Computed values

- MgO (Fm-3m), interstitial Al, charge +1: GGA-PBEsol aluminum–oxygen distance for the 3 closest oxygen neighbors 1.80 Å, k_stretch(Al–O) for the 3 nearest O atoms 12.3 eV/Å², d(Al–Mg) to the closest Mg atom 2.21 Å, Al–Mg stretching force constant for the nearest Mg atom 15.1 eV/Å²